Computed values

## Y2PdSe (11-20) surface (R-3m, No. 166), thickness t = 3.9 Å
r2SCAN meta-GGA results
E_vac − EF: 3.4 eV

## SrPdNiZn (11-20) surface (R3m, No. 160), thickness t = 6.4 Å
r2SCAN meta-GGA results
E_vac − EF: 3.6 eV

## NbNi3, (0001) surface slab, thickness: approx. 13 Å
HISS results
E_vac − EF: 5.0 eV

## NiAgCu2 (11-20) surface (R3m, No. 160), thickness t = 6.6 Å
r2SCAN meta-GGA results
E_vac − EF: 4.3 eV

## Nb3Al2 (100) surface (P4/mbm, No. 127), thickness t = 13.9 Å
AM05 results
E_vac − EF: 3.8 eV

## HfV2SnS8 (Pm, No. 6), two-dimensional structure, 2 monolayers
DFT-LDA results
E_vac − EF: 6.1 eV

## TiZn6 (0001) surface (R-3m, No. 166), thickness t = 20.7 Å
DFT (PBEsol) results
E_vac − EF: 4.0 eV

## TiNi2CuAl2 (010) surface (Amm2, No. 38), thickness t = 8.5 Å
r2SCAN+rVV10 results
E_vac − EF: 4.6 eV

## Ti5ZnSb2 (101) surface (I4/mcm, No. 140), thickness t = 11.4 Å
SOGGA results
E_vac − EF: 3.8 eV

## MgZrZn2, (110) surface slab, ca. 9 Å thick, outermost magnesium exchanged for lithium
HISS results
E_vac − EF: 3.8 eV

## La3W2N6 (101) surface (I4/mmm, No. 139), thickness t = 7.8 Å
r2SCAN meta-GGA results
E_vac − EF: 2.8 eV

## Co3AuSn2 (10-10) surface (P-3m1, No. 164), thickness t = 3.7 Å
r2SCAN meta-GGA results
E_vac − EF: 4.4 eV

## Y2Pt2In3 (001) surface (C2/m, No. 12), thickness t = 20.3 Å
DFT-LDA results
E_vac − EF: 4.2 eV

## Ni5AsTe2, phosphorus substituting for arsenic in a sheet, 1 in every 4 substituted
DFT (PBEsol) results
E_vac − EF: 4.2 eV

## AlB2As3 (100) surface (I-4m2, No. 119), thickness t = 5.3 Å
rSCAN results
E_vac − EF: 5.1 eV

## HfSnS2 (11-20) surface (R-3m, No. 166), thickness t = 13.9 Å
r2SCAN meta-GGA results
E_vac − EF: 4.3 eV

## Ni3Sn (100) surface (I4/mmm, No. 139), thickness t = 3.8 Å
DFT (PBEsol) results
E_vac − EF: 4.7 eV

## Ti5MoMn6, (001) surface slab, approximately 12 Å thick, {110} in cubic notation
AM05 results
E_vac − EF: 4.1 eV

## orthorhombic RuB2 (110) surface, thickness t = 7.3 Å
DFT-LDA results
E_vac − EF: 5.6 eV

## IrSbAs (P21/c), (001) surface, 11.7 Å film
DFT (PBEsol) results
E_vac − EF: 4.6 eV

## SrMgZn (11-20) surface (P-6m2, No. 187), thickness t = 7.2 Å
r2SCAN meta-GGA results
E_vac − EF: 3.0 eV

## rock-salt SnAs (Fm-3m), (110) surface, 12.1 Å film
DFT (PBEsol) results
E_vac − EF: 4.5 eV

## NbCuAl (100) surface (I4mm, No. 107), thickness t = 8.6 Å
BEEF-vdW results
E_vac − EF: 4.1 eV

## L12 VRh3 (111) surface, thickness t = 8.7 Å
r2SCAN+D3(BJ) results
E_vac − EF: 5.1 eV